Calculated properties

The reaction H2(g) + Cl* → H* + HCl(g) (exchange with a surface group; the molecule's H atom bonds to the surface group's Cl atom, and the rest of the molecule stays on the surface) at a surface Ga atom on otherwise adsorbate-free GaN(101̄0) surface (H on an adjacent N, 1.32 nm² surface cell) was studied in r2SCAN+rVV10 (remark: the saddle covers only part of the step), where its Bader charge of the reacting Ga atom at the transition state equals 1.64 e and its Bader charge of the reacting Cl atom at the transition state equals -0.65 e.
cubic InSb (indium monoantimonide) [F4̄3m] (under (111)[112̄] shear, all other stress components relaxed) was studied in DFT-r2SCAN, where its shortest In–Sb bond length at peak stress among bonds present in the unstrained crystal equals 2.83 Å and its d_max(In–Sb) at peak stress over pairs that are neighbors at zero strain equals 2.90 Å.
Within DFT-HSE06, an N vacancy near the interface of Si3N4 on GaN(1-100) (1.6 Å into the GaN from interface 2, at a site bonded to 4 Ga) (remark: one site in one model) is found to have a net spin moment of the cell at charge -1 of 0.00 μB and a shortest distance between Ga atoms on opposite sides of the vacancy, charge state -1 of 2.66 Å.
I-precovered Mo(321) (6.3 I per nm²) with adsorbed SiH₄ (surface cell area 1.11 nm²) was studied in RPBE//rev-vdW-DF2 (remark: the same calculation in rev-vdW-DF2 missed its lab check on clean surfaces; an adsorbed state may be short-lived; it may split as it lands), where its surface binding energy of the adsorbate, Eb (negative if bound) equals -0.22 eV.
Within DFT-HSE06, a zirconium-on-yttrium substitution next to the oxygen self-interstitial (Zr_Y–Oᵢ) in C-type yttrium sesquioxide (charge 0, spin 1/2, on the Y site with 6 O at a mean 2.28 Å, about C1 symmetry, nucleus: O with 4 Y at 2.23 to 2.32 Å, 2.82 Å from the atom with the most spin) (remark: this charge is never the stable one) is found to have a principal component of A(¹⁷O) with the smallest absolute value of -0.85 MHz, an intermediate-magnitude principal value of the ¹⁷O hyperfine tensor of -0.90 MHz, a ¹⁷O HFC principal value Aii (greatest in magnitude) of -14.7 MHz and a core-polarisation term of the isotropic ¹⁷O HFCC of 3.72 MHz.
B on O's site in MgO [Fm-3m] (neutral, 3 unpaired electrons, 1e20 defects/cm³) was studied in r2SCAN + T-matrix and Boltzmann transport (remark: this method missed its lab check; leaves out scattering by the defect's spin or reorientation), where its lattice thermal conductivity at room temperature with a boundary scattering length of 20 nm equals 17.1 W m⁻¹ K⁻¹, its lattice thermal conductivity at room temperature with a boundary scattering length of 100 nm equals 27.4 W m⁻¹ K⁻¹ and its lattice thermal conductivity at room temperature with a boundary scattering length of 1000 nm equals 37.4 W m⁻¹ K⁻¹.
Within DFT-HSE06, a barium-on-germanium substitution (Ba_Ge) in triclinic ordered GeSe₀.₂₅S₀.₇₅ [P1̄] (ordered alloy, Wyckoff position 2i, coordinated by 3 S at an average distance of 2.44 Å) is found to have an only stable charge state of 0.00 e.
Within r2SCAN+rVV10, AlMeCl2 adsorbed on bare monoclinic HfO2(-111) (associative (non-dissociative) adsorption at 0.76 nm⁻²) is found to have an adsorbate net charge from Bader analysis of 0.10 e and a VL shift upon adsorption of 0.32 eV.